r²SCAN run on SnSi3 (Cm), +3% biaxial strain in the (001) plane finished: volume = 24.4 Å³/atom
SevenNet-0 (machine-learned potential) run on HfMoGe (#62), under biaxial strain of -0.5% in the (010) plane finished: volume = 17.4 Å³/atom
HSE run on open-framework Si (Si24) (Cmcm), +1.6% uniaxial strain along [010] finished: lowest optical phonon at the zone centre (negative if imaginary) = 62.17 cm⁻¹
rMS-RPBEl run on CsLi₂Bi (#59) finished: energy of formation = -0.48 eV/atom
SOGGA run on SrHgSi (#194), uniaxial [0001] strain of +2.4% (remark: doubtful: the k-mesh, or the interpolation on it, may be too coarse; without LO-TO splitting) finished: top optical phonon = 274 cm-1
optPBE-vdW run on SrCa₂TeO₆ (#148) finished: bulk modulus = 99 GPa
GGA-PBEsol run on BaPdAgGa (#160) finished: phonon-limited resistivity at 300 K = 24.1 μΩ cm
revTPSS run on MnPd₃ (#221), in the MnNi₃ lattice finished: density of states within about 0.2 eV of the Fermi level = 0.926 states/eV per atom, mean Fermi velocity = 3.501 10⁵ m/s, spin polarisation near the Fermi level = 42.42 %, largest spin moment on one atom = 3.199 μB; vs measured: unstrained MnPd3 (phase not stated): ordered moment 4 μB (for Mn, neutron diffraction)
r²SCAN+SOC run on InSnF₅ (#71), under biaxial strain of -1.5% in the (001) plane finished: volume = 20.0 Å³/atom
GGA-PBEsol run on Ru2Ni4Al3Ge3 (I4/mmm) (remark: doubtful: the cell and its end members may not have kept one structure) finished: energy of mixing from RuNi2Al3 and RuNi2Ge3 in the P4/mmm structure = -21.86 meV/atom
GGA-PBEsol run on MgZrRu₄ (#216), in the MgZrCo₄ lattice finished: lowest optical phonon at the zone centre (negative if imaginary) = 75.57 cm⁻¹
PET-OMat-S (machine-learned potential) run on Mg₂Hg₂ZnTe₅ (#160) finished: elastic constant C44 = 11.56 GPa, Poisson's ratio (Hill average) = 0.330, longitudinal speed of sound in a polycrystal = 3.067 km/s, transverse speed of sound in a polycrystal = 1.545 km/s, elastic Debye temperature = 158.5 K
GGA-PBEsol run on Hf₄O (#221) finished: bulk modulus = 149 GPa
MS2 run on PdAg (#187) finished: energy of formation = -0.04 eV/atom
PET-OMAD-S (machine-learned potential) run on ZrCuSn (#186), under biaxial strain of +1% in the (0001) plane finished: energy relative to the unstrained cell = 2.570 meV/atom, mean in-plane stress, positive in tension = 2.226 GPa
HISS run on PbSn₅Se₆ (#12), [001]–[010] shear strain: +2.4% finished: calculated band gap = 0.00 eV